−1%-strained H–Si–NH–Si(O)–OCH3 dimer by VASP (PBE, half hole) → ΔBE(O 1s) 0.34 eV, Si(2p) core-electron binding energy shift at the left atom 0.87 eV
H–Si–O–Si(O)–OCH3 dimer under +1% strain by Quantum ESPRESSO (PBE, equivalent core) → ΔBE(O 1s) 0.34 eV, Si(2p) core-electron binding energy shift at the left atom 1.22 eV, ΔE_B(Si 2p) of the right atom 2.17 eV
dimerized H3CO–Si(O)(O)–Si–NH2 surface by VASP (PBE, initial state) → ΔBE(O 1s) 0.07 eV, Si(2p) core-electron binding energy shift at the left atom 1.39 eV, ΔE_B(Si 2p) of the right atom 0.27 eV
functionalized dimer unit H3CO–Si–Si(NH)–H by VASP (PBE, initial state) → ΔBE(O 1s) -0.01 eV, ΔE_B(Si 2p) of the right atom 0.08 eV
O-bridged dimer F–Si(O)(O)–O–Si(NH)–CH3 at an applied strain of +1% by VASP (PBE, half hole) → ΔBE(O 1s) -0.17 eV, ΔE_B(Si 2p) of the right atom 1.37 eV
H–Si–Si–OH dimers at +1.5% strain by Quantum ESPRESSO (PBE, equivalent core) → ΔBE(O 1s) -0.12 eV, Si(2p) core-electron binding energy shift at the left atom 0.10 eV
H3CO–Si–CH2–Si(O)(O)–OH dimers by r²SCAN ΔSCF with a full core hole → ΔBE(O 1s) 0.39 eV, Si(2p) core-electron binding energy shift at the left atom 1.35 eV, ΔE_B(Si 2p) of the right atom 2.47 eV
NH-bridged silicon dimer functionalized with HO (left) and OH (right) by Quantum ESPRESSO (PBE, equivalent core) → ΔBE(O 1s) -0.29 eV, ΔBE(N 1s) -0.55 eV, Si(2p) core-electron binding energy shift at the left atom 1.40 eV, ΔE_B(Si 2p) of the right atom 1.67 eV
+1%-strained F–Si–CH2–Si(O)(O)–CN dimer by Quantum ESPRESSO (PBE, equivalent core) → ΔBE(O 1s) -0.37 eV, ΔE_B(Si 2p) of the right atom 3.29 eV